DFT results

[mBEEF] PtNb4 (#69): calculated band gap = 0.00 eV